DFT results

At the DFT (r2SCAN) level, a Si vacancy with added H near the interface of SiO2 on Si0.75Ge0.25(001) strained to Si (0.9 Å into the Si0.75Ge0.25 from interface 1) (remark: one site in one model; the passivant doesn't stay bonded at the defect; the defect moves or rebonds away from this site; includes a wider rearrangement of the stack; the same calculation in HSE06 missed its lab check) shows a (0/-1) charge transition level above the VBM of Si0.75Ge0.25 of 0.46 eV.
At the r²SCAN+rVV10//rev-vdW-DF2 level, H loss from adsorbed CH3OH to give CH2OH* and H* on Ru(10-15) after preadsorption of 1.8 C5H5 per nm² (1.69 nm² cell) (remark: the same calculation in rev-vdW-DF2 missed its lab check on clean surfaces' barriers; the barrier may be too high, as the path starts above the reactants' lowest state; the clean surface's cell may differ in width) shows a ΔEa,app (covered − clean), with gas-phase reference states of 0.48 eV.
At the DD-PBE0 on HSE06 geometries level, Li on Ga's site next to a vacancy of O in beta-Ga2O3 [C2/m] (charge +1, spin 1/2, on the Ga site with 4 O at a mean 1.84 Å and the O site with 3 Ga at a mean 1.91 Å, about C1 symmetry, nucleus: Ga with 6 O at 1.92 to 2.07 Å, 2.03 Å from the atom with the most spin) (remark: the isotropic part lacks core polarization) shows a gallium-69 contact hyperfine constant of -49.6 MHz and an axial hyperfine coupling constant b of ⁶⁹Ga (with A∥ = a + 2b) of -0.42 MHz.
According to DFT (r2SCAN), an In atom (neighbours O at 2.12, 2.13, 2.18, 2.25, 2.35 and 2.46 Å; nearest metal Zn at 3.00 Å; 5.98 Å from the defect) at an O vacancy holding one H (charge 0; as H on metal; the missing O was bonded to 2 In and 1 Zn; nearest metals Zn at 1.9 Å, In at 2.1 Å, In at 2.9 Å, In at 3.2 Å and In at 3.4 Å) in amorphous In-Zn oxide (In:Zn = 1:1) (remark: not checked against measurements; a learned potential made the glass; it may ionize in a larger cell; this method's Ga and In couplings were 30 to 70% too small in two measured radicals; the isotropic part lacks core polarization; this form is never the stable one in HSE06) has a ¹¹⁵In Fermi contact hyperfine coupling of 101 MHz, a weakest principal hyperfine coupling to the indium-115 nucleus of 100 MHz, an A_mid(¹¹⁵In) (hyperfine principal value of intermediate magnitude) of 101 MHz and a largest-magnitude principal value of the ¹¹⁵In hyperfine tensor of 101 MHz.
At the rev-vdW-DF2 level, the band of the antisymmetric B-F stretch of F bonded to B (one mode per cell) at the reacting site before the step F* + BF2* → BF3 (earlier: BF3 dissociates at its bond to F) on bare Rh(111) (1.0 nm² cell) (remark: such values missed their lab check in r2SCAN+rVV10) shows a harmonic vibrational frequency of 1159 1/cm.
At the rev-vdW-DF2//r²SCAN+rVV10 level, MoF6 adsorbed at the bare (0001) face of β-Si3N4 (coverage 0.67 per nm², reacted: split into MoF3 (on N) and 3 × F (on Si), 3 Mo-F bonds opened) (remark: not checked against measurements; the surface is metastable, as it has a lower form; other products may be lower) shows an adsorption energy of the reacted state relative to the gas-phase molecule (negative if exothermic) of -6.67 eV.
According to ωB97M-V//ωB97X-D3(BJ), gaseous V(NCO)4⁻ (anion of: tetrakis(isocyanato)vanadium) has a ground-state spin multiplicity (2S + 1) of 3.
At the PBE0-D3(BJ)//ωB97X-D3(BJ) level, the dipolar dissociation (DD) of an isolated TaCl4(NiPr2) molecule by electron impact to give TaCl4⁻ and isomerized NiPr2⁺ (remark: not checked against measurements; a ground state's spin is unsure) shows a thermochemical threshold at 0 K of 6.07 eV.